[DFT-PBEsol] Ca3ZrSn2O9 (Cmmm), lattice parameters set to Pb3ZrSn2O9 values (remark: doubtful): reciprocal of the direction-averaged inverse hole effective mass = 1.202 m0
[DFT (LDA)] Ga6Al2TeSe7 (P3m1), +0.5% biaxial strain parallel to (10-10): reciprocal of the direction-averaged inverse hole effective mass = 0.263 m0
[vdW-DF-cx] HgZn4Te5 (I-4): reciprocal of the direction-averaged inverse hole effective mass = 0.132 m0
[GFN1-xTB (tight binding)] PbSi7C8 (P3m1): reciprocal of the direction-averaged inverse hole effective mass = 1.553 m0, Voigt–Reuss–Hill shear modulus = 121.4 GPa, Young's modulus (Voigt–Reuss–Hill average) = 299.9 GPa, C11 = 367.4 GPa, C12 = 116.8 GPa